HSE06 hybrid DFT gives silicon replacing antimony (Si_Sb) (4-fold site) in LaCuPdSb₂ (Cmme, No. 67) (site fraction 1/12) a density of states within about 0.4 eV of the Fermi level of 0.315 states/eV per atom.

DFT (PBEsol) gives O substituting for N (site 2 of 6) in HfZrTi4N6 (P3m1) (1 in 24) a density of states within about 0.4 eV of the Fermi level of 0.391 states/eV per atom.

HSE06+D3(BJ) gives Se substituting for Br in ScIBr (P21/m) (1 in 8) (remark: doubtful: the cells may differ in a second way, such as a distortion that only some of them made, so their differences needn't come from the stated change) a density of states within about 0.4 eV of the Fermi level of 0.334 states/eV per atom.

r2SCAN meta-GGA predicts that iron replacing titanium (Fe_Ti) in L12 TiPd₃ (site fraction 1/8) (remark: doubtful) has a density of states within about 0.4 eV of the Fermi level of 0.359 states/eV per atom.

r2SCAN meta-GGA gives iridium replacing platinum (Ir_Pt) in L10 PtMn (site fraction 1/16) (remark: doubtful: the run may have ended in a false, metastable or unconverged electronic or spin state) a density of states within about 0.4 eV of the Fermi level of 0.385 states/eV per atom and a largest spin moment on one atom of 4.105 μB.

HSE06 hybrid DFT gives scandium replacing ruthenium (Sc_Ru) in B2 TiRu (Sc doping level: 12.5%) a density of states within about 0.4 eV of the Fermi level of 0.451 states/eV per atom.

r2SCAN+rVV10 gives sodium replacing palladium (Na_Pd) in CsCl-type MnPd (site fraction 1/16) a density of states within about 0.4 eV of the Fermi level of 0.486 states/eV per atom and a net spin moment of the cell of 0.000 μB.

DFT (PBEsol) predicts that zirconium replacing platinum (Zr_Pt) in MnP-type PtSi (Zr doping level: 12.5%) has a density of states within about 0.4 eV of the Fermi level of 0.377 states/eV per atom.

MS-B86bl gives Li substituting for Co in MnCo2Sn (Fm-3m) (25% Li) a density of states within about 0.4 eV of the Fermi level of 0.455 states/eV per atom, a spin polarisation near the Fermi level of 5.49 %, a net spin moment of the cell of 9.432 μB and a largest spin moment on one atom of 3.457 μB.

HISS gives P substituting for Se (site 2 of 2) in Ti3S4Se2 (P3m1) (1 in 8) a density of states within about 0.4 eV of the Fermi level of 0.096 states/eV per atom.

HSE06 hybrid DFT predicts that SrScPt2In (I-4m2) has a density of states within about 0.4 eV of the Fermi level of 0.485 states/eV per atom.

r2SCAN meta-GGA predicts that NbS₂ (P6̄m2, No. 187) has a density of states within about 0.4 eV of the Fermi level of 0.702 states/eV per atom.